crystal  space group  case  theory  result
ZrSiC₂  P3m1, trigonal  -1.5% (0001) biaxial strain  r2SCAN  cell volume per atom 13.2 Å³/atom
rock-salt ScAs  Fm-3m  -  r2SCAN  DOS near EF (about ±0.2 eV) 0.109 states/eV per atom